Formula	Symmetry	System	Functional	Remark	Result	experiment
Ge5Si9	#160	uniaxially strained by +0.75% along [0001]	PBE	-	directional harmonic mean hole mass ⟨1/mh*⟩⁻¹ 0.151 m₀; E(ε) − E(0) 0.572 meV per atom; uniaxial stress (+ tensile, − compressive) 1.198 GPa	-
GaSc3O6	#146	-	LDA	doubtful	directional harmonic mean hole mass ⟨1/mh*⟩⁻¹ 3.528 m₀	-
AlGaO3	#4	uniaxially strained by -0.75% along [100]	PBE	doubtful	directional harmonic mean hole mass ⟨1/mh*⟩⁻¹ 3.617 m₀	-
ZrTiBa2O6	#123	-	PBEsol	doubtful	directional harmonic mean hole mass ⟨1/mh*⟩⁻¹ 1.223 m₀	-
ZnGeO2	#99	-	r²SCAN+rVV10	doubtful	directional harmonic mean hole mass ⟨1/mh*⟩⁻¹ 0.908 m₀	-
Zn2MgTe3	#44	ε_biax = +2% in the (001) plane	PBE	-	directional harmonic mean hole mass ⟨1/mh*⟩⁻¹ 0.246 m₀	-
AlInO3	#146	ε_biax = +2.25% in the (0001) plane	GLLB-SC	doubtful	directional harmonic mean hole mass ⟨1/mh*⟩⁻¹ 3.690 m₀	-
wurtzite cadmium selenide	-	P = 2 GPa	PBEsol	-	directional harmonic mean hole mass ⟨1/mh*⟩⁻¹ 0.182 m₀	CdSe (P63mc) at ambient pressure: hole mass = 0.6 m_e (density-of-states)
Pt2Sn2S7Se	#8	uniaxially strained by -1.5% along [100]	r²SCAN+rVV10	-	directional harmonic mean hole mass ⟨1/mh*⟩⁻¹ 0.883 m₀	-
In2AlSc3N6	#157	-	LDA	-	directional harmonic mean hole mass ⟨1/mh*⟩⁻¹ 1.416 m₀	-
Sn2RbCsCl6	#123	-	PBE	-	directional harmonic mean hole mass ⟨1/mh*⟩⁻¹ 0.112 m₀	-
Ba2SrF6	#164	shear strain of +1.12% between the [0001] and [11-20] directions	PBEsol	doubtful	directional harmonic mean hole mass ⟨1/mh*⟩⁻¹ 5.445 m₀	-